Simulation summary

The (100) surface plane of tetragonal LaAgOSe (space group P4/nmm) (4.1 Å slab) was studied in vdW-DF2, where its ionization potential equals 5.02 eV.

Within r²SCAN, the (100) surface plane of tetragonal InGaAl₂P₄ (space group I4̄2m) (5.6 Å slab) is found to have an ionization potential of 5.51 eV.

The (001) surface plane of tetragonal CsF₂ (space group I4/mmm) (14.2 Å slab) was studied in PBEsol, where its ionization potential equals 7.19 eV.

The (110) surface of BiNbO4 (space group Cmc21) (7.6 Å film) was studied in LDA, where its ionization potential equals 7.05 eV.

The (101) surface plane of tetragonal copper sulphate (space group P4̄2c) (3.9 Å slab) was studied in PBEsol, where its ionization potential equals 7.09 eV.

The (110) surface plane of monoclinic CaBiO₂Cl (space group P2₁/m) (10.2 Å slab) was studied in LDA, where its ionization potential equals 6.55 eV.

Within AM05, the (100) surface plane of orthorhombic Cs₂SnBrI₃ (space group Immm) (11.5 Å slab) is found to have an ionization potential of 4.45 eV.

A (010) slab of GaAl₂N₃ (approximately 14 Å thick, {110} in cubic notation, with scandium replacing the outermost aluminum) was studied in PBEsol, where its ionization potential equals 4.33 eV.

Within HISS+SOC, a (100) slab of CsHSe (approximately 10 Å thick, indexed in the unit cell of the ordered structure) is found to have an ionization potential of 4.93 eV.

The (010) surface of Zn2HfO4 (space group Pbam) (9.6 Å film) was studied in r²SCAN, where its ionization potential equals 6.13 eV.

Within PBEsol, the (010) surface of MgTe2 (space group Pnnm) (7.0 Å film) is found to have an ionization potential of 4.86 eV.

The (11-20) surface of CaHSBr (space group P63mc) (6.5 Å film) was studied in PBEsol, where its ionization potential equals 5.92 eV.